Computed values

| crystal | space group | system | theory | remark | electron affinity [eV] |
|---|---|---|---|---|---|
| SnPtS3Se | Cm | two-dimensional (2D) nanosheet, 1 layer | HSE06+D3(BJ) | doubtful | 4.5 |